First-principles data

Formula  Space group  Case  Functional  Remark  Result
cubic scandium trialuminide  Pm3̄m  Ir_Al center  r2SCAN meta-GGA  not checked against measurements  formation energy relative to the most stable Ir site in the extreme Al-rich limit, where a native defect has zero formation energy 0.00 eV; formation energy relative to the most stable Ir site in the extreme Sc-rich limit, where a native defect has zero formation energy 0.00 eV; relative formation energy of Ir (most stable site = 0) at chemical potentials midway between the two limits 0.00 eV
tetragonal copper dialuminide  I4/mcm  Ir_Al center  GGA-PBEsol  not checked against measurements  formation energy relative to the most stable Ir site in the extreme Cu-rich limit, where a native defect has zero formation energy 0.72 eV; formation energy relative to the most stable Ir site in the extreme Al-rich limit, where a native defect has zero formation energy 2.05 eV; relative formation energy of Ir (most stable site = 0) at chemical potentials midway between the two limits 1.39 eV
cubic cobalt disilicide  Fm3̄m  Ir_Si center  GGA-PBEsol  not checked against measurements  formation energy relative to the most stable Ir site in the extreme Co-rich limit, where a native defect has zero formation energy 1.27 eV; formation energy relative to the most stable Ir site in the extreme Si-rich limit, where a native defect has zero formation energy 2.56 eV; relative formation energy of Ir (most stable site = 0) at chemical potentials midway between the two limits 1.92 eV
tetragonal moly disilicide  I4/mmm  Ir_Si center  GGA-PBEsol  not checked against measurements  formation energy relative to the most stable Ir site in the extreme Mo-rich limit, where a native defect has zero formation energy 0.00 eV; formation energy relative to the most stable Ir site in the extreme Si-rich limit, where a native defect has zero formation energy 6.78 eV; relative formation energy of Ir (most stable site = 0) at chemical potentials midway between the two limits 2.47 eV